Simulation summary

According to PBE, In2Sc5AlN8 in P3m1 has a density of 4.288 g/cm³, a mean nearest-neighbour (NN) spacing of 2.083 Å, a lattice constant a of 3.523 Å, a lattice constant c of 21.38 Å and an average distance from the Sc site to its 4 nearest neighbors of 2.104 Å.